| formula | symmetry | system | functional | remark | result | measured |
|---|---|---|---|---|---|---|
| warwickite-type MgScO(BO₃) | - | - | r²SCAN | - | atomic volume 10 Å^3/atom | - |
| alpha-SrSiO3 | C2/c | - | r²SCAN+rVV10 | - | heat of formation -3.3 eV atom⁻¹ | formation enthalpy = -1633.9 kJ/mol (298 K) |
| neodymium orthotantalate (NdTaO₄) | P2₁/c, No. 14 | - | HSE06 | 4f levels left out | computed band gap 4.2 eV | - |
| Sr₂Cd₂As₂S | R3̄m, No. 166 | - | HSE06 | - | computed direct band gap 1.61 eV; computed band gap in the presence of spin-orbit coupling 1.50 eV | - |
| Cd3SeS2 | Immm | - | r²SCAN | - | heat of formation -0.7 eV atom⁻¹ | - |
| SrNdAlGeO₆ | P4₂/m, No. 84 | (2 1 1) surface plane | r²SCAN | - | E_surf 1.5 J m-2 | - |
| germanium(IV) selenide (GeSe₂) | Fd3̄m, No. 227 | - | r²SCAN+rVV10 | - | atomic volume 23 Å^3/atom | - |
| InO | I4/mmm | - | G0W0@r²SCAN | - | computed fundamental band gap from G₀W₀ 1.82 eV | - |
| Ti₄V₂O₉ | P3̄c1, No. 165 | - | HSE06 | - | net magnetization 0.0 Bohr magnetons per atom | - |
| TaIr₃Pd₂ | P4mm, No. 99 | - | r²SCAN | - | heat of formation -0.4 eV atom⁻¹ | - |
| Sc₂Ti₂C₃ | C2/m, No. 12 | hydrogen in an interstitial position | r²SCAN | - | interstitial hydrogen binding energy 1.44 eV; V(host + one H atom) − V(host) -1.1 Å³; change in total cell magnetisation on addition of one hydrogen atom -1.78 μB | - |
| CsLuZn2Te4 | P-3m1 | (01-12) surface | r²SCAN+rVV10 | - | semilocal IP 4.36 eV; semilocal electron affinity χ = E_vac − EC 3.02 eV | - |
| Au₃Al₈ | Cmmm, No. 65 | - | r²SCAN | - | density 6.83 g/cm3; energy relative to the most stable decomposition products 74 meV/atom; cohesive energy 3.87 eV atom⁻¹; D(EF) 0.29 per eV per atom | - |
| Ru₃GaAs₂ | P2₁2₁2₁, No. 19 | - | r²SCAN+rVV10 | - | G-modulus 59 GPa; modulus of elasticity 158 GPa | - |
| ordered Mg₀.₂Cd₀.₂Zn₀.₆O | Pna2₁, No. 33 | - | HSE06 | - | computed direct band gap 2.55 eV; energy relative to the most stable decomposition products 24 meV/atom | - |
| PtHg | P4/mmm | - | r²SCAN | - | density 18.67 g/cm3; cohesive energy 3.08 eV atom⁻¹; D(EF) 0.243 per eV per atom | - |
| BaHg11 | I41/amd | no spin | r²SCAN | - | atomic volume 27 Å^3/atom | - |
| Nd₈(CN₂)₃N₆ | P2₁/m, No. 11 | - | HSE06 | 4f levels left out | computed band gap 2.1 eV | - |
| ordered Mg₁.₅Hg₀.₅OF₂ | Cmcm, No. 63 | - | r²SCAN+U, scaled to measurement | - | r²SCAN+U emission energy Eem of Mn²⁺ 1.71 eV | - |
| NiTi₁₁O₂₄ | Pmma, No. 51 | - | r²SCAN | - | heat of formation -3.1 eV atom⁻¹ | - |
| K3TiS3 | Cmce | (001) surface | r²SCAN | - | E_surf 0.2 J m-2 | - |
| ordered W₀.₅Mo₀.₅O₃ | P2₁/m, No. 11 | - | r²SCAN+rVV10 | - | bulk elastic modulus 79 GPa | - |
| GaTiTeSe₂Cl | P3̄m1, No. 164 | (0001) surface plane | r²SCAN+D4 | - | E_surf 0.1 J m-2 | - |
| Ba₂Sr₂SiTe₂ | I2₁2₁2₁, No. 24 | - | r²SCAN+rVV10 | - | density 4.78 g/cm3; energy relative to the most stable decomposition products 64 meV/atom; cohesive energy 3.94 eV atom⁻¹ | - |